DFT results

An oxygen–aluminum divacancy (VO–VAl) in theta-Al2O3 (charge +2, spin 3/2, on the Al site with 4 O at a mean 1.77 Å and the O site with 3 Al at a mean 1.83 Å, about Cs symmetry, nucleus: Al with 6 O at 1.85 to 2.02 Å, 1.91 Å from the atom with the most spin, mean of 2 alike) was studied in HSE06 (remark: the ground state is unsure; the isotropic part lacks core polarization), where its ²⁷Al Fermi contact coupling A_iso equals -7.90 MHz and its ²⁷Al dipolar hyperfine coupling b (A∥ = a_iso + 2b) equals 0.41 MHz.